DFT results

Compound; System; Theory; Remark; O K-edge absorption onset shift relative to the same atom without the defect [eV]; Defect-induced shift of the same atom's O K-edge absorption centroid [eV]
amorphous In-Ga-Zn oxide (In:Ga:Zn = 1:2:1); "O atom (of a hydroxyl; neighbours Ga at 1.89 Å (which has 4 O), Ga at 1.97 Å (5 O); H at 0.984 Å; 0.98 Å from the defect) at interstitial H (charge +1; as a hydroxyl; nearest metals Ga at 2.3 Å, Ga at 2.4 Å, In at 2.8 Å, Ga at 2.9 Å and In at 3.0 Å)"; r²SCAN with a full core hole; "such values missed their lab check; a learned potential made the glass; includes a lasting rearrangement of the glass"; 1.80; 0.82
amorphous Ga-Zn mixed oxide with a molar Ga-to-Zn ratio of 5:1; "O atom (neighbours Ga at 1.80 Å (which has 4 O), Ga at 1.84 Å (3 O); 2.34 Å from the defect) at an O vacancy (charge 0; the missing O was bonded to 3 Ga; nearest metals Ga at 1.2 Å, Ga at 1.7 Å, Ga at 2.6 Å, Ga at 3.1 Å and Ga at 3.1 Å)"; r²SCAN with half a core hole; "such values missed their lab check; a learned potential made the glass; includes a lasting rearrangement of the glass"; -1.10; -0.73